We ran PBE0-1/3 on ordered Mg0.75Cd0.25S (P-4m2, #115) and found that its calculated Eg^dir is 4.953 eV.
When ordered LiBa0.5Sr0.5As (P-3m1, #164) (on the lattice of Li2BaSrP2) is calculated with WC, the calculated Eg^dir is 0.923 eV.
We ran HSE06 on Pb3Ge2SeTe4 (R3m, #160) (on the lattice of Pb3Sn2SeTe4) and found that its calculated Eg^dir is 1.120 eV.
We ran GGA-PBEsol on Hf2SnGeO8 (Cmm2) and found that its calculated Eg^dir is 2.473 eV.
We ran HSE06 on In3Ga3PAs5 (Pmm2) and found that its calculated Eg^dir is 0.740 eV and its directionally averaged hole effective mass (harmonic mean) is 0.110 m_0.
When HfSn3SSe7 (P3m1) (+1.2% biaxial strain in the (0001) plane) is calculated with r2SCAN+D3(BJ), the calculated Eg^dir is 1.335 eV.
We ran TPSSh on Sc6WO12 (R-3) (+3.6% shear strain between [1-100] and [0001]) and found that its calculated Eg^dir is 4.371 eV.
When ordered LiZnAs0.5P0.5 (Cm, #8) (+2.4% uniaxial strain along [100]) is calculated with HSE06, the calculated Eg^dir is 1.717 eV.
We ran DD-r2SCANH on Cd3In2GaP3Se3 (Cm) (-0.8% biaxial strain in the (010) plane) and found that its calculated Eg^dir is 1.650 eV.
When HfSn2GeO8 (Cmmm) is calculated with WC, the calculated Eg^dir is 1.600 eV.
When Ga5PAs3Sb (R3m) is calculated with HSE06, the calculated Eg^dir is 0.505 eV.
We ran M11-L on Si3GeTe4I4 (P1) (-2.25% biaxial strain in the (010) plane, other dimensions held) and found that its calculated Eg^dir is 1.204 eV.
We ran HISS on Na2CsNbO4 (I-42m, #121) (-1% biaxial strain in the (001) plane) and found that its calculated Eg^dir is 6.284 eV, its energy relative to the unstrained structure is 1.027 meV per atom and its ⟨σ∥⟩ (tension positive) is -0.923 GPa.
When Sr3Al2O6 (I4/mmm) is calculated with B3PW91, the calculated Eg^dir is 4.166 eV. Experiment gives Sr3Al2O6 (Pa-3) a band gap of 6.3 eV.
When MgZn5Te6 (P3m1, #156) is calculated with GW (G₀W₀@PBEsol), the calculated Eg^dir is 2.204 eV.
We ran RS-DDH+SOC on RbNaZnS2 (C2/c, #15) (+3.6% shear strain between [010] and [100]) and found that its calculated Eg^dir is 4.200 eV.